First-principles data

At the DFT-HSE06 level, the (10-10) surface of CsK2At3 (P-3m1, no. 164) (t_film = 9.0 Å) shows a conduction band minimum below the vacuum level of 1.99 eV. According to r2SCAN+D3(BJ)-ATM, the (11-20) surface of CaHfO3 (R-3, no. 148) (t_film = 11.0 Å) has a conduction band minimum below the vacuum level of 1.89 eV. According to HLE17, a sheet of Ta2WMoO11 (R3m) (2 layers) (remark: doubtful) has a conduction band minimum below the vacuum level of 8.06 eV. At the r2SCAN+SOC level, the (100) surface of ordered InP0.5As0.5 (Pca21, no. 29) (t_film = 7.3 Å) shows a conduction band minimum below the vacuum level of 3.86 eV. At the DFT-r2SCAN level, a (100) slab of Sr2In2O5 (~14 Å thick, indexed on the ordered crystal's axes, outermost Sr replaced by Pb) shows a conduction band minimum below the vacuum level of 2.77 eV. At the DFT-PBEsol level, the (11-20) surface of Cs2Rb2HgBi2 (R-3m, no. 166) (t_film = 6.4 Å) shows a conduction band minimum below the vacuum level of 1.64 eV. According to TM, the (11-20) surface of CsAuF6 (R-3m, no. 166) (t_film = 12.1 Å) has a conduction band minimum below the vacuum level of 6.08 eV. At the DFT-PBEsol level, the (010) surface of Na4TlI5 (Immm, no. 71) (t_film = 6.6 Å) shows a conduction band minimum below the vacuum level of 2.08 eV. According to AM05, the (11-20) surface of Mg2Pb3S3Se2 (R-3m) (4.0 Å film) has a conduction band minimum below the vacuum level of 2.76 eV. According to HSE12, the (11-20) surface of LiO (P-6m2, no. 187) (t_film = 4.7 Å) has a conduction band minimum below the vacuum level of 1.21 eV. According to vdW-DF3-opt2, the (100) surface of AgCuIn2S4 (I-42m, no. 121) (t_film = 5.6 Å) has a conduction band minimum below the vacuum level of 4.82 eV. At the PBEsol+D3 level, an ultrathin sheet of ordered GaSe0.75S0.25 (Cm, no. 8) (1 ML) (remark: doubtful) shows a conduction band minimum below the vacuum level of 3.88 eV. According to DFT-PBEsol, the (010) surface of MgBe2Te3 (Cc, no. 9) (t_film = 12.6 Å) has a conduction band minimum below the vacuum level of 3.37 eV. At the HISS level, the (11-20) surface of Li2BaSrSb2 (P-3m1, no. 164) (t_film = 9.7 Å) shows a conduction band minimum below the vacuum level of 2.07 eV. At the DFT-HSE06 level, a (010) film of Pb3Sn2Se5 (about 9 Å thick ({100} on the underlying cubic axes)) shows a conduction band minimum below the vacuum level of 3.51 eV. At the DFT-r2SCAN level, the (100) surface of SrCuTaS4 (P21/m, no. 11) (t_film = 11.1 Å) shows a conduction band minimum below the vacuum level of 5.14 eV. At the r2SCAN+rVV10 level, an ultrathin sheet of ThOPo (P4/nmm, no. 129) (2L) shows a conduction band minimum below the vacuum level of 4.32 eV. At the DFT-PBEsol level, the (100) surface of MgCu2GeSe4 (I-42m, no. 121) (t_film = 8.6 Å) shows a conduction band minimum below the vacuum level of 4.61 eV. At the DFT-r2SCAN level, the (100) surface of ZnSeF (C2, no. 5) (t_film = 10.2 Å) shows a conduction band minimum below the vacuum level of 4.76 eV. At the DFT (LDA) level, the (010) surface of Na2HOBr (P21/m, no. 11) (t_film = 7.4 Å) shows a conduction band minimum below the vacuum level of 2.53 eV. According to r2SCAN+D3(BJ)-ATM, the (010) surface of MgCd5Te6 (Cm, no. 8) (t_film = 20.6 Å) has a conduction band minimum below the vacuum level of 3.89 eV. At the N12-SX level, the (11-20) surface of Cd3ZnS2Te2 (P3m1, no. 156) (t_film = 4.3 Å) shows a conduction band minimum below the vacuum level of 2.89 eV. According to DFT-PBEsol, the (100) surface of Ba4SbTe2Cl (I4/mmm) (3.4 Å film) has a conduction band minimum below the vacuum level of 2.17 eV. At the DFT-HSE06 level, the (100) surface of α-YSF (P4/nmm, no. 129) (t_film = 14.9 Å) shows a conduction band minimum below the vacuum level of 3.56 eV.